First-principles data

At the HSE06 hybrid DFT level, arsenic dioxide (AsO₂) (Pna2₁) shows a computed lowest direct bandgap of 3.58 eV and a computed band gap with SOC of 3.56 eV. According to r²SCAN+U+rVV10, CuGa₃O₅ (copper gallium oxide) (C2/m) has a computed lowest direct bandgap of 1.35 eV. At the HSE06 hybrid DFT level, Ba₃Cd₂As₂S₂ (R-3m) shows a computed lowest direct bandgap of 1.44 eV. According to HSE06 hybrid DFT, Y2CuPO2 (P63/mmc) has a computed lowest direct bandgap of 0.94 eV and a computed band gap with SOC of 0.89 eV. At the HSE06 hybrid DFT level, Na2Si6O13 (C2/c) shows a computed lowest direct bandgap of 6.74 eV. At the HSE06 hybrid DFT level, Nd₂PdO₄ (neodymium palladium oxide) (I4/mmm) (remark: 4f levels left out) shows a computed lowest direct bandgap of 1.40 eV. At the HSE06 hybrid DFT level, Bi₆MoO₉Cl₆ (P2₁/m) shows a computed lowest direct bandgap of 1.81 eV and a computed band gap with SOC of 1.38 eV. According to HSE06 hybrid DFT, LiLa3SiS7 (P63) has a computed lowest direct bandgap of 2.92 eV and a computed band gap with SOC of 2.75 eV. At the HSE06 hybrid DFT level, LiMgZn₂GaO₅ (C2) shows a computed lowest direct bandgap of 3.87 eV. At the HSE06 hybrid DFT level, Cu₂SiSe₃ (Cc) shows a computed lowest direct bandgap of 1.45 eV and a computed band gap with SOC of 1.41 eV. According to r²SCAN+U, Pt₂AuCrO₆ (platinum gold chromium oxide) (C2/m) has a computed lowest direct bandgap of 2.17 eV. According to HSE06 hybrid DFT, KTa₃O₈ (potassium tantalum oxide) (Cmcm) has a computed lowest direct bandgap of 4.77 eV. According to HSE06 hybrid DFT, KBa7Bi3Se3 (R3) has a computed lowest direct bandgap of 1.49 eV and a computed band gap with SOC of 1.06 eV. According to HSE06 hybrid DFT, Mg₂CdF₆ (magnesium cadmium fluoride) (P4₂/mnm) has a computed lowest direct bandgap of 7.32 eV and a computed band gap with SOC of 7.01 eV. According to HSE06 hybrid DFT, NaBaAgSiO₄ (P-42₁m) has a computed lowest direct bandgap of 3.53 eV and a computed band gap with SOC of 3.46 eV. At the HSE06 hybrid DFT level, Sc₂MoO₆ (scandium molybdenum oxide) (P2/c) shows a computed lowest direct bandgap of 3.86 eV and a computed band gap with SOC of 3.85 eV.